First-principles data

Calculations on Ta4Nb2N3 (space group Cm) with PBEsol yield an enthalpy of formation of -1.08 eV atom⁻¹.